DFT results

When the gas-phase protolysis Mo(CH2CHCH2)Cp(CO)2 + HCOOH → Mo(CH2CHCH2)(HCOO)(CO)2 + CpH is calculated with transition-state theory with Eckart tunneling on PBE0-D3(BJ)//ωB97X-D3(BJ) (remark: the same calculation in ωB97M-V missed its lab check on rates; part of the path wasn't followed, so the barrier may be higher), the log10 of the rate constant in cm³ molecule⁻¹ s⁻¹ (100 °C, high-pressure limit) is -35.4, the log10 of the rate constant in cm³ molecule⁻¹ s⁻¹ (200 °C, high-pressure limit) is -31.1, the log10 of the rate constant in cm³ molecule⁻¹ s⁻¹ (300 °C, high-pressure limit) is -28.3 and the log10 of the rate constant in cm³ molecule⁻¹ s⁻¹ (400 °C, high-pressure limit) is -26.3. When the gas-phase protolysis TiF4 + HN(CH3)2 → Ti(N(CH3)2)F3 + HF is calculated with transition-state theory with Eckart tunneling on PW6B95-D3(BJ)//ωB97X-D3(BJ) (remark: the same calculation in ωB97M-V missed its lab check on rates), the log10 of the rate constant in cm³ molecule⁻¹ s⁻¹ (100 °C, high-pressure limit) is -22.7, the log10 of the rate constant in cm³ molecule⁻¹ s⁻¹ (200 °C, high-pressure limit) is -20.8, the log10 of the rate constant in cm³ molecule⁻¹ s⁻¹ (300 °C, high-pressure limit) is -19.5 and the log10 of the rate constant in cm³ molecule⁻¹ s⁻¹ (400 °C, high-pressure limit) is -18.6.